HISS predicts that a two-dimensional (2D) nanosheet of Sn4TiSe10 has an ionization energy of 6.62 eV.
optB88-vdW predicts that a two-dimensional (2D) nanosheet of Pt2ZrSe5Te [Cm, No. 8] (1 monolayer) (remark: doubtful) has an ionization energy of 5.24 eV.